First-principles data

* the reaction CHCHCH* → C2H2* + CH* on Si-terminated tetragonal MoSi2(112): harmonic transition-state theory on rev-vdW-DF2 (remark: this method missed its lab check on barriers; the surface itself rearranges) log10 of the forward rate constant in s⁻¹ at 200 °C 1.6, log10 of the forward rate constant in s⁻¹ at 300 °C 3.6, log10 of the forward rate constant in s⁻¹ at 400 °C 5.0, log10(k_rev/s⁻¹) at 300 °C, per site at unit coverages 1.8
* the reaction OBO* → BO* + O* on Ru(0001): harmonic transition-state theory on rev-vdW-DF2 (remark: this method missed its lab check on barriers) log10 of the forward rate constant in s⁻¹ at 200 °C 1.7, log10 of the forward rate constant in s⁻¹ at 300 °C 3.5, log10 of the forward rate constant in s⁻¹ at 400 °C 4.8, log10(k_rev/s⁻¹) at 300 °C, per site at unit coverages 4.0
* reaction acac* + HI* → Hacac* + I* on Co(0001), Hacac: acetylacetone (enol), acac: acetylacetonate: harmonic transition-state theory on rev-vdW-DF2 (remark: this method missed its lab check on barriers; no saddle, as the path falls straight to the products) log10 of the forward rate constant in site⁻¹ s⁻¹ at 200 °C and unit coverages 11.7, log10 of the forward rate constant in site⁻¹ s⁻¹ at 300 °C and unit coverages 11.8, log10 of the forward rate constant in site⁻¹ s⁻¹ at 400 °C and unit coverages 11.9, log10(k_rev/s⁻¹) at 300 °C, per site at unit coverages 1.2
* fragmentation of surface-bound Ir(cyclo[C(CHCH3)CHCHCHCH])(chd) into Ir(chd) and cyclo[C(CHCH3)CHCHCHCH] adsorbates on iridium (211), chd: 1,3-cyclohexadiene: harmonic transition-state theory on RPBE//rev-vdW-DF2 (remark: an earlier saddle may be higher; no saddle, and the path may rise further) log10 of the forward rate constant in s⁻¹ at 200 °C 10.4, log10 of the forward rate constant in s⁻¹ at 300 °C 10.8, log10 of the forward rate constant in s⁻¹ at 400 °C 11.1, log10(k_rev/s⁻¹) at 300 °C, per site at unit coverages 4.7
* I atom transfer from adsorbed SiFI3 to the Si-terminated CoSi2(111) surface, leaving SiFI2*: harmonic transition-state theory on optB88-vdW//rev-vdW-DF2 (remark: the same calculation in rev-vdW-DF2 missed its lab check on barriers) log10 of the forward rate constant in s⁻¹ at 200 °C 6.5, log10 of the forward rate constant in s⁻¹ at 300 °C 7.6, log10 of the forward rate constant in s⁻¹ at 400 °C 8.5, log10(k_rev/s⁻¹) at 300 °C, per site at unit coverages -2.9, log10 of the reactive sticking probability at 300 °C -3.2
* reaction Al(CH3CH(CH2)CH3)I* → Al(CH3CH(CH2)CH3)* + I* on Al-terminated θ-CuAl2(001): harmonic transition-state theory on rev-vdW-DF2 (remark: this method missed its lab check on barriers) log10 of the forward rate constant in s⁻¹ at 200 °C 9.9, log10 of the forward rate constant in s⁻¹ at 300 °C 10.4, log10 of the forward rate constant in s⁻¹ at 400 °C 10.7, log10(k_rev/s⁻¹) at 300 °C, per site at unit coverages 11.5
* CH3CCHCCH2(a) → CH2CCHCCH2(a) + H(a) on Al3Sc(111)-Al/Sc: harmonic transition-state theory on RPBE//rev-vdW-DF2 log10 of the forward rate constant in s⁻¹ at 200 °C 4.6, log10 of the forward rate constant in s⁻¹ at 300 °C 6.1, log10 of the forward rate constant in s⁻¹ at 400 °C 7.1, log10(k_rev/s⁻¹) at 300 °C, per site at unit coverages 8.2
* BH3(ads) → BH2(ads) + H(ads) on Rh(111) at a B precoverage of 23.8 nm⁻², supercell area of 1.01 nm²: harmonic transition-state theory on RPBE//rev-vdW-DF2 (remark: the surface itself rearranges; the layer rearranges into a lower form than its reference; an adsorbed state may be short-lived; the layer has a lower arrangement that the search missed; counts from the reactant's rearranged layer; the top may be too high, as its layer is in a higher form than the reactant's) log10 of the forward rate constant in s⁻¹ at 200 °C 8.5, log10 of the forward rate constant in s⁻¹ at 300 °C 9.2, log10 of the forward rate constant in s⁻¹ at 400 °C 9.8, log10(k_rev/s⁻¹) at 300 °C, per site at unit coverages 9.9
* dissociation of SiCl2N(C(CH3)(NCH(CH3)2))(CH(CH3)2)* into SiClN(C(CH3)(NCH(CH3)2))(CH(CH3)2)* and Cl* on Ni-terminated δ-Ni2Si(100) (b < a < c setting): harmonic transition-state theory on rev-vdW-DF2 (remark: this method missed its lab check on barriers; the barrier may be too low, as DFT didn't follow the whole path) log10 of the forward rate constant in s⁻¹ at 200 °C 10.7, log10 of the forward rate constant in s⁻¹ at 300 °C 11.1, log10 of the forward rate constant in s⁻¹ at 400 °C 11.4, log10(k_rev/s⁻¹) at 300 °C, per site at unit coverages 6.9
* reaction Al(C2H5)(acac)* → Al(C2H5)* + acac* on Al-terminated RuAl(100), acac: acetylacetonate: harmonic transition-state theory on optB88-vdW//rev-vdW-DF2 (remark: the same calculation in rev-vdW-DF2 missed its lab check on barriers; only an estimate, as no saddle converged) log10 of the forward rate constant in s⁻¹ at 200 °C -8.6, log10 of the forward rate constant in s⁻¹ at 300 °C -4.3, log10 of the forward rate constant in s⁻¹ at 400 °C -1.2, log10(k_rev/s⁻¹) at 300 °C, per site at unit coverages 11.8
* the reaction Mo(C6H6)(CO)3* → Mo(C6H6)(CO)2* + CO* on Mo(110) precovered with 11.4 O per nm², 1.75 nm² cell: harmonic transition-state theory on r2SCAN+rVV10//rev-vdW-DF2 (remark: the same calculation in rev-vdW-DF2 missed its lab check on clean surfaces' barriers; the layer rearranges into a higher form than its reference, and a lower one may exist; the layer has a lower arrangement that the search missed) log10 of the forward rate constant in s⁻¹ at 200 °C 9.2, log10 of the forward rate constant in s⁻¹ at 300 °C 9.8, log10 of the forward rate constant in s⁻¹ at 400 °C 10.2, log10(k_rev/s⁻¹) at 300 °C, per site at unit coverages -0.2
* reaction CoH(tmeda)Cl* + H* → Co(tmeda)Cl* + H2* on Al/Co-terminated CoAl(110), tmeda: tetramethylethylenediamine: harmonic transition-state theory on optB88-vdW//rev-vdW-DF2 (remark: the same calculation in rev-vdW-DF2 missed its lab check on barriers; the program warned about an electronic state) log10 of the forward rate constant in site⁻¹ s⁻¹ at 200 °C and unit coverages -4.6, log10 of the forward rate constant in site⁻¹ s⁻¹ at 300 °C and unit coverages -1.4, log10 of the forward rate constant in site⁻¹ s⁻¹ at 400 °C and unit coverages 0.9